Calculations on rhombohedral ordered In<sub>0.4</sub>Ga<sub>0.4</sub>Al<sub>0.2</sub>Sb (R3m, No. 160) with r2SCAN yield a crystal density of 5.298 g/cm^3, an average nearest-neighbor distance ⟨d<sub>NN</sub>⟩ of 2.695 Å, an a-axis lattice constant of 4.465 Å, a unit cell dimension c of 54.72 Å and a mean distance between the antimony site and the 4 closest atoms of 2.736 Å.